Computed values

Ni4PdY (F-43m, No. 216) | r2SCAN | ε_2^inter(0.5 eV): 73 | ε_2^inter(0.75 eV): 52 | ε_2^inter(1 eV): 54 | ε_2^inter(1.25 eV): 41 | ε_2^inter(1.5 eV): 34 | ε_2^inter(2 eV): 21
moncheite (PtTe2) | r2SCAN+rVV10 | ε_2^inter(0.5 eV): 23 | ε_2^inter(0.75 eV): 40 | ε_2^inter(1 eV): 42 | ε_2^inter(1.25 eV): 35 | ε_2^inter(1.5 eV): 33 | ε_2^inter(2 eV): 29
Bi4Hf (P4/mcc, No. 124) | r2SCAN+rVV10 | ε_2^inter(3 eV): 19 | ε_2^inter(5 eV): 7.6
Sr2Cu3 (Cmcm) | r2SCAN | ε_2^inter(0.5 eV): 51 | ε_2^inter(0.75 eV): 33 | ε_2^inter(1 eV): 27 | ε_2^inter(1.25 eV): 19 | ε_2^inter(1.5 eV): 13 | ε_2^inter(2 eV): 11
BaGa6Pt4 (P-6m2, No. 187) | r2SCAN | ε_2^inter(3 eV): 9.1 | ε_2^inter(5 eV): 8.1
Pt2Zn2Zr (P2_1/m, No. 11) | r2SCAN | ε_2^inter(3 eV): 15 | ε_2^inter(5 eV): 12
AsRh2Si (Pmn2_1, No. 31) | r2SCAN | ε_2^inter(0.5 eV): 4.0 | ε_2^inter(0.75 eV): 4.2 | ε_2^inter(1 eV): 9.2 | ε_2^inter(1.25 eV): 12 | ε_2^inter(1.5 eV): 15 | ε_2^inter(2 eV): 19
SbSnTe2 (P4/mmm, No. 123) | r2SCAN+rVV10 | ε_2^inter(0.5 eV): 39 | ε_2^inter(0.75 eV): 36 | ε_2^inter(1 eV): 75 | ε_2^inter(1.25 eV): 75 | ε_2^inter(1.5 eV): 38 | ε_2^inter(2 eV): 20
Cu2Ga2Ni2Pt (C2/m, No. 12) | r2SCAN | ε_2^inter(0.5 eV): 61 | ε_2^inter(0.75 eV): 37 | ε_2^inter(1 eV): 29 | ε_2^inter(1.25 eV): 24 | ε_2^inter(1.5 eV): 22 | ε_2^inter(2 eV): 19
Ca2Pt7Si12 (P-3, No. 147) | r2SCAN | ε_2^inter(3 eV): 15 | ε_2^inter(5 eV): 9.3
Mg4Sn3Sr (P4/mmm, No. 123) | r2SCAN | ε_2^inter(0.5 eV): 1.6 | ε_2^inter(0.75 eV): 1.7 | ε_2^inter(1 eV): 3.4 | ε_2^inter(1.25 eV): 6.2 | ε_2^inter(1.5 eV): 12 | ε_2^inter(2 eV): 18
AlGa2LaZn (I-4m2, No. 119) | r2SCAN | ε_2^inter(0.5 eV): 62 | ε_2^inter(0.75 eV): 34 | ε_2^inter(1 eV): 36 | ε_2^inter(1.25 eV): 38 | ε_2^inter(1.5 eV): 28 | ε_2^inter(2 eV): 25
B2Fe2Sc (I4/mmm, No. 139) | r2SCAN | ε_2^inter(0.5 eV): 41 | ε_2^inter(0.75 eV): 43 | ε_2^inter(1 eV): 32 | ε_2^inter(1.25 eV): 30 | ε_2^inter(1.5 eV): 25 | ε_2^inter(2 eV): 24
CaIrPt (Imma) | r2SCAN | ε_2^inter(3 eV): 11 | ε_2^inter(5 eV): 5.5
AsPd8Zn2 (Immm, No. 71) | r2SCAN | ε_2^inter(3 eV): 11 | ε_2^inter(5 eV): 5.4
AlHfMo (Pnma, No. 62) | r2SCAN | ε_2^inter(3 eV): 16 | ε_2^inter(5 eV): 9.8
Ga3Rh4Y (R-3m, No. 166) | r2SCAN | ε_2^inter(0.5 eV): 19 | ε_2^inter(0.75 eV): 20 | ε_2^inter(1 eV): 25 | ε_2^inter(1.25 eV): 25 | ε_2^inter(1.5 eV): 25 | ε_2^inter(2 eV): 21
MgTiRuIr (F-43m) | r2SCAN | ε_2^inter(3 eV): 28 | ε_2^inter(5 eV): 9.2
Y4CuGe8 (Pmm2) | r2SCAN | ε_2^inter(3 eV): 13 | ε_2^inter(5 eV): 10
Nb4Zr (C2/m, No. 12) | r2SCAN | ε_2^inter(0.5 eV): 159 | ε_2^inter(0.75 eV): 56 | ε_2^inter(1 eV): 31 | ε_2^inter(1.25 eV): 23 | ε_2^inter(1.5 eV): 17 | ε_2^inter(2 eV): 14
GaHfPt (P-62c, No. 190) | r2SCAN | ε_2^inter(3 eV): 15 | ε_2^inter(5 eV): 12
HfPSe (Immm, No. 71) | r2SCAN | ε_2^inter(3 eV): 14 | ε_2^inter(5 eV): 13
Co6FeGa (P-6m2, No. 187) | r2SCAN | ε_2^inter(0.5 eV): 132 | ε_2^inter(0.75 eV): 68 | ε_2^inter(1 eV): 42 | ε_2^inter(1.25 eV): 29 | ε_2^inter(1.5 eV): 27 | ε_2^inter(2 eV): 25
Sc2IrPt (P4/mmm) | r2SCAN | ε_2^inter(3 eV): 5.7 | ε_2^inter(5 eV): 16